Computed values

Hf [P6₃/mmc], Cr on a lattice site | RPBE on r2SCAN geometries (remark: not checked against measurements) | solution energy of Cr relative to bulk Cr: 0.97 eV
β-Si₃N₄ [P6₃/m], pair made of a Ge-for-Si substitution and a B-for-Si substitution, charge-state-specific ground-state geometry | DD-r2SCAN (remark: the supercell may bias an open shell's anisotropy; not checked against measurements) | lowest eigenvalue of the elastic dipole tensor in charge state 0 (positive for lattice expansion): -9.0 eV | intermediate eigenvalue of the elastic dipole tensor in charge state 0 (positive for lattice expansion): -3.0 eV | largest principal value of the elastic dipole tensor in charge state 0 (positive for lattice expansion): -1.2 eV
clean AlN(10-10) slab, C atom (bonded to O and Co, and to N of the surface) of intact adsorbed CoCp(CO)2, 1.08 nm⁻² coverage | r2SCAN on r2SCAN+rVV10 geometries | Bader charge on C in the ground state: 1.14 e
clean (0001) surface of Co, reaction WF5* → WF4* + F* (further dissociation; following WF6 → WF5* + F*; the grafted W is bonded to five Co of the surface), 0.84 nm² simulation cell | rev-vdW-DF2//r2SCAN+rVV10 (remark: not checked against measurements) | E_rxn: -0.24 eV | reaction energy for forming the product at the most favorable site found: -0.34 eV
amorphous oxide with a metal composition of In:Ga:Zn = 3:1:1, O atom (of a hydroxyl; neighbours Ga at 1.93 Å (which has 3 O), In at 2.27 Å (6 O), Zn at 2.28 Å (5 O); H at 1.004 Å; 1.0 Å from the defect) at interstitial H (charge -1; as a hydroxyl; nearest metals Zn at 2.5 Å, In at 2.6 Å, In at 2.6 Å, Ga at 2.6 Å and In at 2.9 Å) | r2SCAN (remark: not checked against measurements; a learned potential made the glass; metals trap two of the electrons, and in HSE06 such forms are almost never as stable as charge +1; includes a lasting rearrangement of the glass; without the cell's charged background, about 0.2 eV higher per unit of positive charge; with the core hole its sign may differ) | initial-state chemical shift of the O 1s binding energy from its mean in the defect-free film: 0.38 eV | defect-induced initial-state shift in the O 1s binding energy of the same atom: 0.53 eV
the reaction Al(C2H5)3F* → Al(C2H5)3* + F* on Al/Ru-terminated RuAl(110) | RPBE//rev-vdW-DF2 (remark: this method puts whole depositions too far uphill; a bond is so stretched that an adsorbate may be little more than its pieces) | Δ_rE for separately adsorbed species: 0.15 eV
amorphous ZnSnO₃ network, reaction Sn-O + H2 → Sn-H + H-O of one molecule with one Sn-O bond, encounter complex at a typical 2 Å bond, attacked Sn 5-fold coordinated by O, leaving O bound to 2 Sn and 1 Zn at 126° and 132° to the bond | r2SCAN+rVV10 (remark: a learned potential made the glass) | Sn–O distance (attacked atom to leaving atom): 2.00 Å | Sn–H distance (attacked atom to the molecule's attacking atom): 2.78 Å | attacking hydrogen–transferred hydrogen separation: 0.75 Å | distance between the leaving O and the transferred H: 2.31 Å
vertically stacked bilayer of ZrSSe over HfSe₂ (ZrSSe ordered Se-Zr-S from below) in AbC AbC stacking, stacking notation starts at the bottom, capitals mark anions, common in-plane lattice imposed on the layers | HSE06 on r2SCAN+rVV10 geometries (remark: not checked against measurements) | calculated band gap: 1.09 eV
stibnite Sb2S3 [Pnma], Ag on Sb's site, on the 4c site with 6 S neighbours at a mean 2.84 Å | HSE06 (remark: a lower state may be missing; less sure for a partly filled d or f shell; a charge may not be stable) | ε(2-/4-) − E_v: 1.68 eV | E_c − ε(2-/4-): 0.16 eV
α-quartz SiO₂ [P3₂21], pair made of a Zr-for-Si substitution and a Hf-for-Si substitution, charge +1, spin 1/2, about C1 symmetry, nucleus: Zr with 6 O at 1.90 to 2.82 Å, part of the defect, 2.19 Å from the atom with the most spin | PBEsol on HSE06 geometries (remark: the isotropic part is numerically unsure by about 3 MHz; the isotropic part lacks core polarization) | isotropic ⁹¹Zr HFCC: 18.6 MHz
OH-terminated m-HfO₂(-111) (terminal OH: 2.3 nm⁻², bridging OH: 2.3 nm⁻²), N atom (in C4H12N2Zr; bonded to 2 C and Zr) of the adsorbed product of the step O-H* + O-Zr(NMe2)3* → (O)2Zr(NMe2)2* + HNMe2 (earlier: Zr(NMe2)4 binds at O-H and loses NMe2 as HNMe2), 0.76 nm⁻² coverage | PBEsol ΔSCF on r2SCAN+rVV10 geometries (remark: not checked against measurements; the product may have lower forms) | N 1s binding energy shift with respect to N bound to 2 C and one Zr in gas-phase TDMAZr: -0.25 eV
amorphous In-Ga-Zn oxide (In:Ga:Zn = 5:1:3), mean spectrum of 8 random O atoms, defect-free, quenched sample 5, 1 eV broadening, energy scale calibrated to ZnO's measured peak | r2SCAN with a full core hole (remark: not checked against measurements; a learned potential made the glass) | O K-edge peak absorption cross section (single peak): 0.88 Mb
CdTe [F-43m], aluminum on the cadmium site at the undissociated screw dislocation, Burgers vector 1/2⟨110⟩, line along ⟨110⟩, core structure: shuffle set, in the middle of a six-membered ring, one defect per 18.5 Å of line | r2SCAN | nearest-neighbor distance of Al at the dislocation core, charge state +1: 2.64 Å | Löwdin atomic charge of Al at the dislocation core (defect charge state +1): 0.23 e | distance r from the core center, most stable site, charge state +1: 5.1 Å | Voronoi excess volume, before segregation, of its most favourable core site at charge +1: -2.5 %
gaseous Zn(C2H5)(OH) | ωB97X-D3(BJ) | magnitude of the dipole moment: 1.87 D
zinc-blende SiGe [F-43m], Co on Si's site, an ordered alloy, charge 0, spin 1/2, about C3v symmetry, nucleus: Co with 4 Ge at 2.35 to 2.40 Å, part of the defect and with the most spin | r2SCAN on HSE06 geometries (remark: not checked against measurements; may be spin-contaminated) | ⁵⁹Co nuclear quadrupole coupling constant: -53.7 MHz
zinc-blende GaAs [F-43m], Zr on Ga's site, neutral, 1 unpaired electron | r2SCAN | zirconium–arsenic distance for the 4 closest arsenic neighbors: 2.61 Å | radial force constant k_r between Zr and each of its 4 nearest As neighbours: 8.0 eV/Å²